DFT results

1. HfTh2O3I6 (Cm): DD-RSH-CAM+SOC theoretical band gap 2.13 eV